compound	space group	method	remark	direction-averaged hole mass mh (harmonic mean) [m_e]
C₇H₅P	Pc	r2SCAN+D3(BJ)	doubtful	2.637
Pb₂S₅Se₂Zn₅	R3m	SG4	-	0.398